DFT results

When a neutral Zn vacancy (13-fold site) in NiAg2Zn5 (space group I4/mmm) (32-atom cell, from the pure elements) is calculated with vdW-DF2 (remark: doubtful: it includes the strain energy of another functional's geometry), the defect formation energy is -1.3 eV.
When the neutral Vac_Y defect (next to 3 As, 2 P and 1 S) in Y8As4P3S (space group R-3m) (32-atom cell, chemical potentials of the pure elements) is calculated with optB88-vdW (remark: doubtful: it includes the strain energy of another functional's geometry), the defect formation energy is 5.5 eV.
When a neutral Ca vacancy in Ca2Au4Ga3Sn (space group P-4m2) (30-atom cell, from the pure elements) is calculated with SevenNet-l3i5 (machine-learned potential), the defect formation energy is 2.5 eV.
When a neutral F interstitial in Ga3Al2BAs6 (space group P3m1) (48-atom cell, from the pure elements) is calculated with DFT (LDA) (remark: doubtful: it includes the strain energy of another functional's geometry), the defect formation energy is -3.6 eV.
We ran DFT-r2SCAN on a neutral In vacancy in InAl4P5 (space group I-4m2) (50-atom cell, from the pure elements) and found that its defect formation energy is 4.4 eV.
When the neutral Mg_Sn defect in MgYSn2 (space group I4/mmm) (36-atom cell, chemical potentials of the pure elements) is calculated with DFT-r2SCAN (remark: doubtful), the defect formation energy is 0.4 eV.
We ran optB88-vdW on the neutral Ta_Sn defect in TaSn2Pt2Se10 (space group P-3m1) (45-atom cell, chemical potentials of the pure elements) (remark: doubtful: it includes the strain energy of another functional's geometry) and found that its defect formation energy is -1.7 eV.
We ran MACE-MPA-0 (machine-learned potential) on a neutral Cl vacancy in TmBi2O4Cl (space group P4/mmm) (32-atom cell, from the pure elements) and found that its defect formation energy is 2.5 eV.